DFT results

Task: estimate the DFT-r2SCAN result for titanium on the indium site paired with silicon on the indium site in bixbyite In₂O₃.
Answer: binding energy Eb for (Si_{In}-Ti_{In}) (q = +2) from Si_{In} (q = +1) + Ti_{In} (q = +1) (> 0 is attractive) 0.05 eV

Task: estimate the DFT-r2SCAN result for interstitial nitrogen paired with interstitial nitrogen in wurtzite GaN [No. 186].
Answer: binding energy Eb for (Nᵢ-Nᵢ) (q = +2) from Nᵢ (q = +1) + Nᵢ (q = +1) (> 0 is attractive) 1.55 eV, binding energy Eb for (Nᵢ-Nᵢ) (q = +1) from Nᵢ (q = 0) + Nᵢ (q = +1) (> 0 is attractive) 1.74 eV and binding energy Eb for (Nᵢ-Nᵢ) (q = 0) from Nᵢ (q = 0) + Nᵢ (q = 0) (> 0 is attractive) 1.62 eV

Task: estimate the DFT-HSE06 result for interstitial fluorine paired with lanthanum on the hafnium site in monoclinic HfO₂ (remark: F_i can rearrange into a lower defect).
Answer: binding energy Eb for (La_{Hf}-Fᵢ) (q = -2) from La_{Hf} (q = -1) + Fᵢ (q = -1) (> 0 is attractive) 0.54 eV

Task: estimate the PBE0 result for gallium on the aluminum site paired with gallium on the aluminum site in wurtzite AlN [No. 186].
Answer: binding energy Eb for (Ga_{Al}-Ga_{Al}) (q = 0) from Ga_{Al} (q = 0) + Ga_{Al} (q = 0) (> 0 is attractive) -0.01 eV

Task: estimate the DFT-HSE06 result for the silicon vacancy paired with carbon on the silicon site in alpha-quartz SiO₂ [No. 154] (remark: C_Si–v_Si(-2) has rearranged away from the named sites; the host may rearrange around C_Si–v_Si(-2); C_Si–v_Si(-2) may not be converged; C_Si–v_Si can rearrange into a lower defect; the host may rearrange around v_Si(-2)).
Answer: binding energy Eb for (C_{Si}-V_{Si}) (q = -2) from C_{Si} (q = 0) + V_{Si} (q = -2) (> 0 is attractive) 1.24 eV

Task: estimate the DFT-HSE06 result for carbon on the silicon site paired with aluminum on the silicon site in beta-Si₃N₄.
Answer: binding energy Eb for Fermi energy at mid-gap (> 0 is attractive) 0.17 eV and binding energy Eb for neutral defects (> 0 is attractive) 0.93 eV

Task: estimate the DFT-HSE06 result for C on Al's site next to F on O's site in alpha-Al2O3 [R-3c] (remark: C_Al–F_O can rearrange into a lower defect).
Answer: binding energy Eb for Fermi energy at the valence band edge (> 0 is attractive) -0.07 eV, binding energy Eb for Fermi energy at mid-gap (> 0 is attractive) 0.56 eV and binding energy Eb for neutral defects (> 0 is attractive) 4.25 eV

Task: estimate the DFT-HSE06 result for yttrium on the zirconium site paired with tantalum on the hafnium site in ordered Hf₀.₅Zr₀.₅O₂ [No. 7] (ordered alloy structure) (remark: some electrons of Ta_Hf–Y_Zr(-5) may be the host's own; Ta_Hf–Y_Zr(-5) may not be converged; some electrons of Ta_Hf(-4) may be the host's own).
Answer: binding energy Eb for Fermi energy at the conduction band edge (> 0 is attractive) -0.37 eV

Task: estimate the DFT-r2SCAN result for a substitutional indium dopant paired with a substitutional germanium dopant in diamond cubic Si [No. 227].
Answer: binding energy Eb for (Ge_{Si}-In_{Si}) (q = -1) from Ge_{Si} (q = 0) + In_{Si} (q = -1) (> 0 is attractive) 0.03 eV

Q: What does DFT-r2SCAN give for germanium on the yttrium site paired with aluminum on the yttrium site in cubic Y₂O₃ [No. 206]?
A: The binding energy Eb for (Al_{Y}-Ge_{Y}) (q = +2) from Al_{Y} (q = +1) + Ge_{Y} (q = +1) (> 0 is attractive) is 0.56 eV, the binding energy Eb for (Al_{Y}-Ge_{Y}) (q = +1) from Al_{Y} (q = 0) + Ge_{Y} (q = +1) (> 0 is attractive) is 0.54 eV and the binding energy Eb for (Al_{Y}-Ge_{Y}) (q = -1) from Al_{Y} (q = 0) + Ge_{Y} (q = -1) (> 0 is attractive) is 0.69 eV.

Q: What does DFT-HSE06 give for carbon on the oxygen site paired with aluminum on the gallium site in monoclinic Ga₂O₃ (remark: Al_Ga–C_O(+4) has rearranged away from the named sites; C_O(+5) may not be converged)?
A: The binding energy Eb for Fermi level at the host's own trapped hole's level (> 0 is attractive) is -0.47 eV.

Q: What does DFT-HSE06 give for the oxygen vacancy paired with aluminum on the gallium site in InGaZnO₄ [No. 10] (ordered alloy structure)?
A: The binding energy Eb for (Al_{Ga}-V_{O}) (q = +2) from Al_{Ga} (q = 0) + V_{O} (q = +2) (> 0 is attractive) is 0.10 eV and the binding energy Eb for (Al_{Ga}-V_{O}) (q = 0) from Al_{Ga} (q = 0) + V_{O} (q = 0) (> 0 is attractive) is 0.07 eV.

Q: What does DFT-HSE06 give for F on O's site next to Y on Sn's site in α-SnO [P4/nmm] (remark: F_O–Y_Sn(+2) has rearranged away from the named sites)?
A: The binding energy Eb for (F_{O}-Y_{Sn}) (q = +2) from F_{O} (q = +1) + Y_{Sn} (q = +1) (> 0 is attractive) is 0.18 eV.

Task: estimate the DFT-HSE06 result for F on O's site next to Y on Ti's site in anatase TiO2 [I41/amd].
Answer: binding energy Eb for (F_{O}-Y_{Ti}) (q = +1) from F_{O} (q = +1) + Y_{Ti} (q = 0) (> 0 is attractive) 0.40 eV and binding energy Eb for (F_{O}-Y_{Ti}) (q = 0) from F_{O} (q = +1) + Y_{Ti} (q = -1) (> 0 is attractive) 0.50 eV

Q: What does DFT-HSE06 give for scandium on the zirconium site paired with fluorine on the oxygen site in m-ZrO₂?
A: The binding energy Eb for (F_{O}-Sc_{Zr}) (q = +1) from F_{O} (q = +1) + Sc_{Zr} (q = 0) (> 0 is attractive) is 0.18 eV and the binding energy Eb for (F_{O}-Sc_{Zr}) (q = 0) from F_{O} (q = +1) + Sc_{Zr} (q = -1) (> 0 is attractive) is 0.47 eV.

Q: What does PBE0 give for yttrium on the lanthanum site paired with germanium on the lanthanum site in hexagonal La₂O₃ [No. 164] (remark: Ge_La–Y_La(-1) has rearranged away from the named sites; the host may rearrange around Ge_La–Y_La(-1))?
A: The binding energy Eb for (Ge_{La}-Y_{La}) (q = -1) from Ge_{La} (q = -1) + Y_{La} (q = 0) (> 0 is attractive) is 0.12 eV.

Task: estimate the DFT-HSE06 result for interstitial hydrogen paired with phosphorus on the silicon site in 3C-SiC [No. 216].
Answer: binding energy Eb for (P_{Si}-Hᵢ) (q = +2) from P_{Si} (q = +1) + Hᵢ (q = +1) (> 0 is attractive) -0.37 eV and binding energy Eb for (P_{Si}-Hᵢ) (q = 0) from P_{Si} (q = +1) + Hᵢ (q = -1) (> 0 is attractive) 0.41 eV

Q: What does DFT-HSE06 give for gallium on the germanium site paired with aluminum on the germanium site in rutile GeO₂ [No. 136] (remark: the host may rearrange around Al_Ge–Ga_Ge(+1))?
A: The binding energy Eb for (Al_{Ge}-Ga_{Ge}) (q = +1) from Al_{Ge} (q = 0) + Ga_{Ge} (q = 0) + h⁺ (> 0 is attractive) is 0.28 eV.